Calculated properties

With B3PW91, we obtain for CdAg$_2$STe in P3m1, no. 156 an atomic volume of 25 Å^3/atom.

Calculations on C$_4$H$_{12}$CuN$_2$O$_4$ in P2$_1$/c, no. 14 (2 GPa) with mTASK (remark: doubtful: the run may have ended in a false, metastable or unconverged electronic or spin state) yield a net magnetic moment μ of 0.0 Bohr magnetons per atom.

Calculations on Hf$_4$MgN$_5$ in I4/m, no. 87 with MACE-MPA-0 (machine-learned potential) yield an atomic volume of 11 Å^3/atom.

With DFT (PBEsol), we obtain for RuRh$_6$Cr in P4/mmm, no. 123 a transverse sound velocity v$_t$ of the polycrystalline aggregate of 3.873 km/s and a Debye temperature from elastic constants of 539.8 K.